Relaxed structures from a DFT study of ZnEt2 adsorbed on bare anatase TiO2(001)

They can include metastable forms and reference structures, such as a clean host or a free molecule. Learned potentials proposed many of the starting structures, and made any amorphous part.

A slab (C4H10O72Ti36Zn), relaxed in r2SCAN+rVV10 with the first 54 atoms held:
123
Lattice="11.3252 0 0 0 11.3252 0 0 0 32" pbc="T T F"
O 3.769 2.027 5
O 7.544 2.027 5
O 11.319 2.027 5
O 3.769 5.802 5
O 7.544 5.802 5
O 11.319 5.802 5
O 3.769 9.577 5
O 7.544 9.577 5
O 11.319 9.577 5
Ti 3.769 3.681 5.552
Ti 7.544 3.681 5.552
Ti 11.319 3.681 5.552
Ti 3.769 7.456 5.552
Ti 7.544 7.456 5.552
Ti 11.319 7.456 5.552
Ti 3.769 11.231 5.552
Ti 7.544 11.231 5.552
Ti 11.319 11.231 5.552
O 1.882 0.134 5.915
O 5.657 0.134 5.915
O 9.432 0.134 5.915
O 1.882 3.909 5.915
O 5.657 3.909 5.915
O 9.432 3.909 5.915
O 1.882 7.684 5.915
O 5.657 7.684 5.915
O 9.432 7.684 5.915
O 3.769 3.637 7.476
O 7.544 3.637 7.476
O 11.319 3.637 7.476
O 3.769 7.412 7.476
O 7.544 7.412 7.476
O 11.319 7.412 7.476
O 3.769 11.187 7.476
O 7.544 11.187 7.476
O 11.319 11.187 7.476
Ti 1.881 3.761 7.87
Ti 5.657 3.761 7.87
Ti 9.432 3.761 7.87
Ti 1.881 7.536 7.87
Ti 5.657 7.536 7.87
Ti 9.432 7.536 7.87
Ti 1.881 11.311 7.87
Ti 5.657 11.311 7.87
Ti 9.432 11.311 7.87
O 1.881 1.839 8.29
O 5.657 1.839 8.29
O 9.432 1.839 8.29
O 1.881 5.614 8.29
O 5.657 5.614 8.29
O 9.432 5.614 8.29
O 1.881 9.389 8.29
O 5.657 9.389 8.29
O 9.432 9.389 8.29
O 1.909 3.727 9.845
O 9.405 3.732 9.84
O 5.646 3.725 9.861
O 1.888 7.502 9.859
O 5.644 7.515 9.855
O 9.437 7.503 9.856
O 1.827 11.272 9.869
O 5.675 11.266 9.861
O 9.467 11.273 9.874
Ti 1.849 1.866 10.284
Ti 5.662 1.873 10.279
Ti 9.45 1.875 10.283
Ti 1.901 5.633 10.253
Ti 9.404 5.635 10.253
Ti 5.652 5.652 10.267
Ti 1.834 9.419 10.283
Ti 5.655 9.423 10.292
Ti 9.489 9.423 10.277
O 7.528 5.546 10.646
O 11.32 5.501 10.627
O 3.772 1.713 10.67
O 7.537 1.76 10.662
O 11.314 1.849 10.675
O 3.772 5.528 10.657
O 11.315 9.248 10.689
O 3.747 9.335 10.695
O 7.582 9.292 10.697
O 1.896 2.103 12.211
O 9.403 2.138 12.201
O 1.882 5.741 12.204
O 9.427 5.731 12.191
O 5.645 5.839 12.216
O 5.662 9.532 12.248
O 5.66 1.998 12.252
O 1.812 9.531 12.284
O 9.519 9.554 12.332
Ti 11.314 5.588 12.523
Ti 3.76 1.783 12.575
Ti 7.551 1.788 12.591
Ti 3.774 5.57 12.589
Ti 7.53 5.599 12.586
Ti 7.561 9.324 12.584
Ti 3.753 9.355 12.6
Ti 11.317 2.24 12.67
Ti 0.006 9.056 12.745
O 7.615 0.078 12.991
O 3.735 0.116 13.127
O 3.798 3.924 13.137
O 7.499 3.965 13.141
O 11.294 7.375 13.166
O 3.732 7.7 13.16
O 7.581 7.665 13.159
O 11.313 3.999 13.339
O 11.242 0.969 13.795
H 1.083 9.049 14.591
Zn 10.004 11.034 14.557
H 7.069 1.472 14.924
H 8.665 2.294 14.932
C 0.154 9.525 14.963
C 7.998 1.624 15.492
H 10.381 7.717 15.495
H 0.578 10.409 15.461
C 8.644 0.279 15.846
C 10.83 8.583 15.981
H 7.874 10.851 16.03
H 7.687 2.198 16.37
H 10.04 9.092 16.536
H 0.234 8.22 16.712
H 9.193 0.38 16.79

A slab (C4H10O72Ti36Zn), relaxed in r2SCAN+rVV10 with the first 54 atoms held:
123
Lattice="11.3252 0 0 0 11.3252 0 0 0 32" pbc="T T F"
O 3.769 2.027 5
O 7.544 2.027 5
O 11.319 2.027 5
O 3.769 5.802 5
O 7.544 5.802 5
O 11.319 5.802 5
O 3.769 9.577 5
O 7.544 9.577 5
O 11.319 9.577 5
Ti 3.769 3.681 5.552
Ti 7.544 3.681 5.552
Ti 11.319 3.681 5.552
Ti 3.769 7.456 5.552
Ti 7.544 7.456 5.552
Ti 11.319 7.456 5.552
Ti 3.769 11.231 5.552
Ti 7.544 11.231 5.552
Ti 11.319 11.231 5.552
O 1.882 0.134 5.915
O 5.657 0.134 5.915
O 9.432 0.134 5.915
O 1.882 3.909 5.915
O 5.657 3.909 5.915
O 9.432 3.909 5.915
O 1.882 7.684 5.915
O 5.657 7.684 5.915
O 9.432 7.684 5.915
O 3.769 3.637 7.476
O 7.544 3.637 7.476
O 11.319 3.637 7.476
O 3.769 7.412 7.476
O 7.544 7.412 7.476
O 11.319 7.412 7.476
O 3.769 11.187 7.476
O 7.544 11.187 7.476
O 11.319 11.187 7.476
Ti 1.881 3.761 7.87
Ti 5.657 3.761 7.87
Ti 9.432 3.761 7.87
Ti 1.881 7.536 7.87
Ti 5.657 7.536 7.87
Ti 9.432 7.536 7.87
Ti 1.881 11.311 7.87
Ti 5.657 11.311 7.87
Ti 9.432 11.311 7.87
O 1.881 1.839 8.29
O 5.657 1.839 8.29
O 9.432 1.839 8.29
O 1.881 5.614 8.29
O 5.657 5.614 8.29
O 9.432 5.614 8.29
O 1.881 9.389 8.29
O 5.657 9.389 8.29
O 9.432 9.389 8.29
O 1.908 7.507 9.84
O 9.404 7.502 9.845
O 1.845 3.723 9.874
O 5.638 3.716 9.861
O 9.486 3.722 9.869
O 5.667 7.5 9.86
O 1.876 11.278 9.856
O 5.669 11.29 9.855
O 9.424 11.278 9.859
Ti 1.823 1.873 10.277
Ti 5.657 1.873 10.292
Ti 9.479 1.869 10.283
Ti 1.862 5.65 10.283
Ti 5.651 5.648 10.279
Ti 9.464 5.641 10.284
Ti 1.909 9.41 10.253
Ti 5.661 9.427 10.267
Ti 9.412 9.409 10.253
O 3.785 9.321 10.646
O 11.318 9.276 10.628
O 3.731 1.742 10.697
O 11.323 1.698 10.689
O 7.566 1.785 10.695
O 3.776 5.535 10.662
O 7.541 5.488 10.67
O 11.324 5.625 10.675
O 7.54 9.303 10.657
O 5.651 1.982 12.248
O 1.909 5.913 12.201
O 9.417 5.879 12.211
O 1.886 9.506 12.191
O 9.43 9.517 12.204
O 5.668 9.614 12.216
O 1.794 2.003 12.332
O 9.501 1.981 12.284
O 5.652 5.773 12.252
Ti 11.323 9.364 12.524
Ti 3.751 1.773 12.584
Ti 7.56 1.805 12.6
Ti 3.762 5.564 12.591
Ti 7.552 5.558 12.575
Ti 7.538 9.345 12.589
Ti 3.783 9.373 12.587
Ti 11.307 1.507 12.746
Ti 11.32 6.016 12.67
O 3.696 3.854 12.993
O 7.577 3.891 13.128
O 3.813 7.739 13.141
O 7.515 7.699 13.138
O 3.732 0.115 13.159
O 7.581 0.15 13.16
O 0.019 11.151 13.167
O 0 7.774 13.339
O 0.07 4.745 13.795
H 10.231 1.497 14.593
Zn 1.307 3.487 14.562
H 4.237 5.245 14.929
C 11.159 1.975 14.964
H 2.648 6.077 14.951
H 0.938 0.17 15.496
H 10.733 2.858 15.463
C 3.313 5.401 15.505
C 2.66 4.061 15.858
C 0.485 1.034 15.982
H 3.425 3.305 16.055
H 3.634 5.97 16.383
H 1.274 1.544 16.539
H 11.082 0.668 16.712
H 2.102 4.169 16.796

A slab (C4H10O72Ti36Zn), relaxed in r2SCAN+rVV10 with the first 54 atoms held:
123
Lattice="11.3252 0 0 0 11.3252 0 0 0 32" pbc="T T F"
O 3.769 2.027 5
O 7.544 2.027 5
O 11.319 2.027 5
O 3.769 5.802 5
O 7.544 5.802 5
O 11.319 5.802 5
O 3.769 9.577 5
O 7.544 9.577 5
O 11.319 9.577 5
Ti 3.769 3.681 5.552
Ti 7.544 3.681 5.552
Ti 11.319 3.681 5.552
Ti 3.769 7.456 5.552
Ti 7.544 7.456 5.552
Ti 11.319 7.456 5.552
Ti 3.769 11.231 5.552
Ti 7.544 11.231 5.552
Ti 11.319 11.231 5.552
O 1.882 0.134 5.915
O 5.657 0.134 5.915
O 9.432 0.134 5.915
O 1.882 3.909 5.915
O 5.657 3.909 5.915
O 9.432 3.909 5.915
O 1.882 7.684 5.915
O 5.657 7.684 5.915
O 9.432 7.684 5.915
O 3.769 3.637 7.476
O 7.544 3.637 7.476
O 11.319 3.637 7.476
O 3.769 7.412 7.476
O 7.544 7.412 7.476
O 11.319 7.412 7.476
O 3.769 11.187 7.476
O 7.544 11.187 7.476
O 11.319 11.187 7.476
Ti 1.881 3.761 7.87
Ti 5.657 3.761 7.87
Ti 9.432 3.761 7.87
Ti 1.881 7.536 7.87
Ti 5.657 7.536 7.87
Ti 9.432 7.536 7.87
Ti 1.881 11.311 7.87
Ti 5.657 11.311 7.87
Ti 9.432 11.311 7.87
O 1.881 1.839 8.29
O 5.657 1.839 8.29
O 9.432 1.839 8.29
O 1.881 5.614 8.29
O 5.657 5.614 8.29
O 9.432 5.614 8.29
O 1.881 9.389 8.29
O 5.657 9.389 8.29
O 9.432 9.389 8.29
O 9.432 3.746 9.801
O 1.878 3.723 9.858
O 5.625 3.726 9.851
O 1.864 7.515 9.861
O 5.651 7.513 9.858
O 9.464 7.504 9.862
O 1.848 11.262 9.871
O 5.718 11.255 9.875
O 9.393 11.27 9.884
Ti 1.886 5.632 10.249
Ti 5.625 5.634 10.248
Ti 9.425 5.626 10.235
Ti 1.824 1.849 10.295
Ti 5.677 1.862 10.292
Ti 9.422 1.885 10.278
Ti 1.819 9.414 10.312
Ti 5.678 9.419 10.297
Ti 9.491 9.431 10.275
O 3.756 5.541 10.645
O 7.526 5.516 10.623
O 11.318 5.522 10.631
O 3.752 1.703 10.664
O 7.534 1.812 10.665
O 11.297 1.788 10.684
O 7.595 9.198 10.738
O 3.795 9.341 10.723
O 11.292 9.353 10.718
O 9.416 2.461 12.094
O 1.861 2.04 12.244
O 5.631 2.081 12.22
O 9.413 5.636 12.176
O 1.875 5.797 12.198
O 5.642 5.768 12.192
O 1.843 9.442 12.281
O 5.752 9.541 12.318
O 9.442 9.545 12.438
Ti 7.526 5.595 12.534
Ti 11.314 5.618 12.542
Ti 3.751 1.777 12.555
Ti 7.547 2.267 12.63
Ti 3.757 5.579 12.586
Ti 7.58 9.076 12.617
Ti 3.771 9.346 12.616
Ti 11.269 2.306 12.663
Ti -0.001 9.057 12.839
O 3.774 0.096 13.087
O 3.747 3.937 13.127
O 7.566 7.421 13.135
O 11.193 7.346 13.224
O 3.798 7.682 13.166
O 0.046 4.033 13.367
O 7.467 4.028 13.361
O 7.818 0.936 13.655
O 10.903 1.098 13.82
H 7.052 10.097 14.599
Zn 9.433 0.362 14.698
H 1.991 11.115 14.725
C 0.499 9.535 14.824
H 1.129 8.631 14.852
H 8.341 8.819 14.857
C 7.705 9.577 15.332
H 10.936 9.268 15.415
C 1.273 10.691 15.43
H 0.624 0.181 15.743
H 7.016 9.012 15.969
C 8.563 10.61 16.058
H 1.829 10.359 16.314
H 7.923 11.28 16.639
H 9.237 10.113 16.758

A slab (C4H10O72Ti36Zn), relaxed in r2SCAN+rVV10 with the first 54 atoms held:
123
Lattice="11.3252 0 0 0 11.3252 0 0 0 32" pbc="T T F"
O 3.769 2.027 5
O 7.544 2.027 5
O 11.319 2.027 5
O 3.769 5.802 5
O 7.544 5.802 5
O 11.319 5.802 5
O 3.769 9.577 5
O 7.544 9.577 5
O 11.319 9.577 5
Ti 3.769 3.681 5.552
Ti 7.544 3.681 5.552
Ti 11.319 3.681 5.552
Ti 3.769 7.456 5.552
Ti 7.544 7.456 5.552
Ti 11.319 7.456 5.552
Ti 3.769 11.231 5.552
Ti 7.544 11.231 5.552
Ti 11.319 11.231 5.552
O 1.882 0.134 5.915
O 5.657 0.134 5.915
O 9.432 0.134 5.915
O 1.882 3.909 5.915
O 5.657 3.909 5.915
O 9.432 3.909 5.915
O 1.882 7.684 5.915
O 5.657 7.684 5.915
O 9.432 7.684 5.915
O 3.769 3.637 7.476
O 7.544 3.637 7.476
O 11.319 3.637 7.476
O 3.769 7.412 7.476
O 7.544 7.412 7.476
O 11.319 7.412 7.476
O 3.769 11.187 7.476
O 7.544 11.187 7.476
O 11.319 11.187 7.476
Ti 1.881 3.761 7.87
Ti 5.657 3.761 7.87
Ti 9.432 3.761 7.87
Ti 1.881 7.536 7.87
Ti 5.657 7.536 7.87
Ti 9.432 7.536 7.87
Ti 1.881 11.311 7.87
Ti 5.657 11.311 7.87
Ti 9.432 11.311 7.87
O 1.881 1.839 8.29
O 5.657 1.839 8.29
O 9.432 1.839 8.29
O 1.881 5.614 8.29
O 5.657 5.614 8.29
O 9.432 5.614 8.29
O 1.881 9.389 8.29
O 5.657 9.389 8.29
O 9.432 9.389 8.29
O 5.63 3.73 9.848
O 9.421 3.747 9.8
O 1.878 3.718 9.859
O 1.88 7.507 9.861
O 5.684 7.517 9.861
O 9.437 7.505 9.867
O 1.848 11.261 9.871
O 5.705 11.257 9.878
O 9.406 11.275 9.883
Ti 5.634 5.635 10.248
Ti 9.428 5.626 10.238
Ti 1.82 1.848 10.297
Ti 5.664 1.86 10.285
Ti 9.398 1.885 10.267
Ti 1.89 5.628 10.251
Ti 1.833 9.412 10.301
Ti 5.723 9.417 10.313
Ti 9.48 9.428 10.277
O 3.764 5.542 10.643
O 7.532 5.521 10.635
O 11.317 5.509 10.632
O 3.74 1.713 10.658
O 7.523 1.82 10.658
O 11.284 1.786 10.687
O 3.807 9.334 10.737
O 11.308 9.318 10.687
O 7.605 9.285 10.786
O 9.395 2.451 12.091
O 5.619 2.114 12.204
O 9.422 5.637 12.186
O 1.876 5.736 12.196
O 5.647 5.78 12.193
O 1.845 1.992 12.255
O 1.841 9.41 12.286
O 5.749 9.487 12.35
O 9.501 9.539 12.389
Ti 11.318 5.532 12.549
Ti 7.528 5.628 12.546
Ti 3.746 1.773 12.553
Ti 7.521 2.339 12.62
Ti 3.76 5.566 12.586
Ti 3.776 9.315 12.619
Ti 11.235 2.187 12.652
Ti 7.568 9.083 12.748
Ti 0.034 8.966 12.789
O 3.797 0.093 13.066
O 3.752 3.924 13.136
O 11.268 7.277 13.241
O 7.59 7.415 13.219
O 3.787 7.643 13.162
O 0.032 3.938 13.353
O 7.458 4.068 13.381
O 10.798 0.848 13.657
O 7.745 1.043 13.696
Zn 9.215 11.116 13.88
H 1.819 11.097 14.591
H 6.805 9.584 14.696
C 0.233 9.623 14.823
C 7.87 9.802 14.929
H 2.388 9.464 14.981
H 9.02 7.952 15.246
C 1.597 10.203 15.17
H 10.788 10.311 15.197
H 0.068 8.683 15.357
H 7.711 10.716 15.515
C 8.468 8.701 15.813
H 1.671 10.46 16.233
H 7.69 8.177 16.374
H 9.16 9.133 16.536

A slab (C4H10O72Ti36Zn), relaxed in r2SCAN+rVV10 with the first 54 atoms held:
123
Lattice="11.3252 0 0 0 11.3252 0 0 0 32" pbc="T T F"
O 3.769 2.027 5
O 7.544 2.027 5
O 11.319 2.027 5
O 3.769 5.802 5
O 7.544 5.802 5
O 11.319 5.802 5
O 3.769 9.577 5
O 7.544 9.577 5
O 11.319 9.577 5
Ti 3.769 3.681 5.552
Ti 7.544 3.681 5.552
Ti 11.319 3.681 5.552
Ti 3.769 7.456 5.552
Ti 7.544 7.456 5.552
Ti 11.319 7.456 5.552
Ti 3.769 11.231 5.552
Ti 7.544 11.231 5.552
Ti 11.319 11.231 5.552
O 1.882 0.134 5.915
O 5.657 0.134 5.915
O 9.432 0.134 5.915
O 1.882 3.909 5.915
O 5.657 3.909 5.915
O 9.432 3.909 5.915
O 1.882 7.684 5.915
O 5.657 7.684 5.915
O 9.432 7.684 5.915
O 3.769 3.637 7.476
O 7.544 3.637 7.476
O 11.319 3.637 7.476
O 3.769 7.412 7.476
O 7.544 7.412 7.476
O 11.319 7.412 7.476
O 3.769 11.187 7.476
O 7.544 11.187 7.476
O 11.319 11.187 7.476
Ti 1.881 3.761 7.87
Ti 5.657 3.761 7.87
Ti 9.432 3.761 7.87
Ti 1.881 7.536 7.87
Ti 5.657 7.536 7.87
Ti 9.432 7.536 7.87
Ti 1.881 11.311 7.87
Ti 5.657 11.311 7.87
Ti 9.432 11.311 7.87
O 1.881 1.839 8.29
O 5.657 1.839 8.29
O 9.432 1.839 8.29
O 1.881 5.614 8.29
O 5.657 5.614 8.29
O 9.432 5.614 8.29
O 1.881 9.389 8.29
O 5.657 9.389 8.29
O 9.432 9.389 8.29
O 1.895 3.747 9.799
O 5.685 3.728 9.852
O 9.423 3.718 9.858
O 1.876 7.505 9.867
O 5.628 7.517 9.859
O 9.431 7.508 9.862
O 1.913 11.275 9.884
O 5.6 11.256 9.878
O 9.464 11.262 9.87
Ti 1.881 5.626 10.236
Ti 5.677 5.634 10.247
Ti 9.418 5.629 10.25
Ti 9.488 1.849 10.296
Ti 1.919 1.884 10.267
Ti 5.646 1.857 10.29
Ti 1.829 9.426 10.282
Ti 5.589 9.415 10.313
Ti 9.486 9.414 10.3
O 3.779 5.521 10.631
O 7.547 5.544 10.643
O 11.317 5.502 10.63
O 7.569 1.696 10.669
O 0.026 1.793 10.681
O 3.79 1.822 10.665
O 0.003 9.321 10.673
O 7.506 9.333 10.732
O 3.712 9.276 10.805
O 1.915 2.463 12.087
O 5.694 2.096 12.216
O 1.885 5.648 12.184
O 9.433 5.737 12.195
O 5.664 5.795 12.191
O 9.463 2.006 12.251
O 9.475 9.437 12.291
O 1.812 9.546 12.367
O 5.566 9.498 12.351
Ti 11.317 5.541 12.544
Ti 3.782 5.647 12.538
Ti 7.569 1.762 12.563
Ti 0.072 2.197 12.639
Ti 3.789 2.369 12.631
Ti 7.55 5.569 12.586
Ti 7.535 9.322 12.61
Ti 11.277 8.995 12.812
Ti 3.743 9.102 12.758
O 7.541 0.081 13.1
O 7.554 3.927 13.133
O 0.025 7.303 13.217
O 3.707 7.422 13.208
O 7.535 7.655 13.164
O 11.278 3.948 13.349
O 3.857 4.093 13.385
O 0.5 0.838 13.623
O 3.542 1.123 13.753
Zn 2.102 11.145 13.861
H 4.54 9.989 14.627
C 11.194 9.575 14.867
H 10.112 9.789 14.878
C 3.465 9.88 14.877
H 3.263 8.819 15.051
H 0.298 10.537 15.163
H 10.906 7.611 15.753
H 1.245 8.15 15.788
C 0.211 8.49 15.884
H 3.51 0.353 16.123
C 3.264 10.62 16.212
H 2.236 10.529 16.569
H 0.08 8.846 16.912
H 3.907 10.191 16.986

A slab (C4H10O72Ti36Zn), relaxed in r2SCAN+rVV10 with the first 54 atoms held:
123
Lattice="11.3252 0 0 0 11.3252 0 0 0 32" pbc="T T F"
O 3.769 2.027 5
O 7.544 2.027 5
O 11.319 2.027 5
O 3.769 5.802 5
O 7.544 5.802 5
O 11.319 5.802 5
O 3.769 9.577 5
O 7.544 9.577 5
O 11.319 9.577 5
Ti 3.769 3.681 5.552
Ti 7.544 3.681 5.552
Ti 11.319 3.681 5.552
Ti 3.769 7.456 5.552
Ti 7.544 7.456 5.552
Ti 11.319 7.456 5.552
Ti 3.769 11.231 5.552
Ti 7.544 11.231 5.552
Ti 11.319 11.231 5.552
O 1.882 0.134 5.915
O 5.657 0.134 5.915
O 9.432 0.134 5.915
O 1.882 3.909 5.915
O 5.657 3.909 5.915
O 9.432 3.909 5.915
O 1.882 7.684 5.915
O 5.657 7.684 5.915
O 9.432 7.684 5.915
O 3.769 3.637 7.476
O 7.544 3.637 7.476
O 11.319 3.637 7.476
O 3.769 7.412 7.476
O 7.544 7.412 7.476
O 11.319 7.412 7.476
O 3.769 11.187 7.476
O 7.544 11.187 7.476
O 11.319 11.187 7.476
Ti 1.881 3.761 7.87
Ti 5.657 3.761 7.87
Ti 9.432 3.761 7.87
Ti 1.881 7.536 7.87
Ti 5.657 7.536 7.87
Ti 9.432 7.536 7.87
Ti 1.881 11.311 7.87
Ti 5.657 11.311 7.87
Ti 9.432 11.311 7.87
O 1.881 1.839 8.29
O 5.657 1.839 8.29
O 9.432 1.839 8.29
O 1.881 5.614 8.29
O 5.657 5.614 8.29
O 9.432 5.614 8.29
O 1.881 9.389 8.29
O 5.657 9.389 8.29
O 9.432 9.389 8.29
O 1.846 11.279 9.85
O 5.65 11.297 9.8
O 1.912 3.742 9.86
O 5.665 3.73 9.867
O 9.443 3.731 9.858
O 1.938 7.482 9.877
O 5.621 7.501 9.884
O 9.397 7.487 9.872
O 9.421 11.267 9.862
Ti 1.856 1.859 10.248
Ti 5.655 1.851 10.237
Ti 9.438 1.854 10.252
Ti 1.958 5.642 10.309
Ti 9.397 5.635 10.296
Ti 5.718 5.654 10.278
Ti 1.878 9.409 10.289
Ti 5.61 9.435 10.269
Ti 9.356 9.397 10.301
O 3.755 1.746 10.63
O 7.543 1.748 10.636
O 11.311 1.763 10.644
O 7.548 5.543 10.667
O 0.052 5.564 10.729
O 11.277 9.248 10.669
O 7.497 9.334 10.697
O 3.735 9.379 10.661
O 3.837 5.497 10.797
O 5.603 10.011 12.091
O 5.645 1.858 12.182
O 1.871 2.011 12.189
O 9.424 1.98 12.201
O 1.825 9.656 12.209
O 9.414 5.604 12.271
O 9.38 9.539 12.262
O 1.993 5.736 12.357
O 5.744 5.768 12.366
Ti 3.753 1.871 12.539
Ti 7.54 1.774 12.558
Ti 11.309 1.792 12.585
Ti 0.021 5.541 12.611
Ti 11.277 9.307 12.561
Ti 3.726 9.919 12.626
Ti 3.816 5.331 12.742
Ti 7.44 9.754 12.662
Ti 7.596 5.174 12.767
O 11.294 0.149 13.131
O 11.313 7.623 13.092
O 3.834 3.656 13.201
O 0.038 3.871 13.159
O 7.463 3.5 13.281
O 7.578 0.174 13.356
O 3.67 0.316 13.386
O 6.977 8.446 13.698
O 3.938 8.654 13.736
Zn 5.405 7.404 13.909
H 8.392 6.913 14.595
H 3.108 5.893 14.713
C 7.92 5.936 14.707
C 4.186 6.041 14.934
H 9.678 4.654 14.954
H 4.611 5.054 15.134
H 6.967 6.092 15.235
C 8.792 4.974 15.512
H 8.249 4.065 15.774
H 3.731 7.843 16.087
C 4.199 6.871 16.235
H 9.144 5.44 16.439
H 5.217 7.037 16.599
H 3.661 6.347 17.029

A slab (C4H10O72Ti36Zn), relaxed in r2SCAN+rVV10 with the first 54 atoms held:
123
Lattice="11.3252 0 0 0 11.3252 0 0 0 32" pbc="T T F"
O 3.769 2.027 5
O 7.544 2.027 5
O 11.319 2.027 5
O 3.769 5.802 5
O 7.544 5.802 5
O 11.319 5.802 5
O 3.769 9.577 5
O 7.544 9.577 5
O 11.319 9.577 5
Ti 3.769 3.681 5.552
Ti 7.544 3.681 5.552
Ti 11.319 3.681 5.552
Ti 3.769 7.456 5.552
Ti 7.544 7.456 5.552
Ti 11.319 7.456 5.552
Ti 3.769 11.231 5.552
Ti 7.544 11.231 5.552
Ti 11.319 11.231 5.552
O 1.882 0.134 5.915
O 5.657 0.134 5.915
O 9.432 0.134 5.915
O 1.882 3.909 5.915
O 5.657 3.909 5.915
O 9.432 3.909 5.915
O 1.882 7.684 5.915
O 5.657 7.684 5.915
O 9.432 7.684 5.915
O 3.769 3.637 7.476
O 7.544 3.637 7.476
O 11.319 3.637 7.476
O 3.769 7.412 7.476
O 7.544 7.412 7.476
O 11.319 7.412 7.476
O 3.769 11.187 7.476
O 7.544 11.187 7.476
O 11.319 11.187 7.476
Ti 1.881 3.761 7.87
Ti 5.657 3.761 7.87
Ti 9.432 3.761 7.87
Ti 1.881 7.536 7.87
Ti 5.657 7.536 7.87
Ti 9.432 7.536 7.87
Ti 1.881 11.311 7.87
Ti 5.657 11.311 7.87
Ti 9.432 11.311 7.87
O 1.881 1.839 8.29
O 5.657 1.839 8.29
O 9.432 1.839 8.29
O 1.881 5.614 8.29
O 5.657 5.614 8.29
O 9.432 5.614 8.29
O 1.881 9.389 8.29
O 5.657 9.389 8.29
O 9.432 9.389 8.29
O 9.456 3.748 9.806
O 1.858 3.722 9.863
O 5.633 3.724 9.851
O 1.886 7.513 9.855
O 5.654 7.511 9.859
O 9.456 7.506 9.858
O 1.848 11.263 9.872
O 5.72 11.259 9.875
O 9.39 11.27 9.886
Ti 1.893 5.629 10.247
Ti 5.635 5.631 10.246
Ti 9.437 5.628 10.235
Ti 1.808 1.846 10.307
Ti 5.674 1.862 10.299
Ti 9.429 1.885 10.285
Ti 1.84 9.411 10.3
Ti 5.679 9.421 10.294
Ti 9.487 9.431 10.271
O 3.764 5.525 10.638
O 7.538 5.512 10.626
O -0.001 5.561 10.635
O 3.741 1.709 10.674
O 7.535 1.821 10.673
O 11.291 1.773 10.709
O 7.591 9.199 10.736
O 3.806 9.348 10.721
O 11.299 9.339 10.695
O 9.418 2.46 12.107
O 5.626 2.081 12.225
O 9.426 5.688 12.183
O 1.887 5.807 12.192
O 5.652 5.756 12.188
O 1.842 2.032 12.266
O 1.856 9.391 12.251
O 5.753 9.55 12.324
O 9.449 9.518 12.409
Ti 7.535 5.613 12.534
Ti 3.738 1.772 12.564
Ti 7.539 2.292 12.636
Ti 3.766 5.57 12.578
Ti 0.001 5.66 12.553
Ti 7.575 9.081 12.616
Ti 3.771 9.323 12.623
Ti 11.257 2.354 12.715
Ti 0.001 9.014 12.771
O 3.758 0.091 13.092
O 3.745 3.93 13.132
O 3.832 7.65 13.136
O 7.55 7.433 13.151
O 11.261 7.345 13.332
O 7.483 4.048 13.365
O 0.058 4.081 13.371
O 7.803 0.988 13.696
O 10.859 1.321 14.023
C 0.464 9.82 14.634
H 7.077 10.13 14.593
H 0.505 10.908 14.593
Zn 9.373 0.521 14.832
H 8.428 8.915 14.826
H 2.612 9.787 14.848
H 1.87 8.188 15.071
C 1.737 9.256 15.248
H 10.909 9.519 15.222
C 7.737 9.612 15.319
H 7.071 8.981 15.916
C 8.52 10.658 16.112
H 1.772 9.423 16.33
H 7.828 11.258 16.708
H 9.204 10.165 16.804
